gold diffusion along the Σ5 (210)[001] symmetric tilt grain boundary in fcc copper / RPBE (remark: the same calculation in r2SCAN missed its lab check) / migration barrier of the pair of substitutional Au and a vacancy on Cu sites (along [001]): 0.81 eV / migration barrier of the pair of substitutional Au and a vacancy on Cu sites (along [1-20]): 0.81 eV / migration barrier of the Au interstitial or interstitialcy (along [001]): 1.04 eV / migration barrier of the Au interstitial or interstitialcy (along [1-20]): 1.22 eV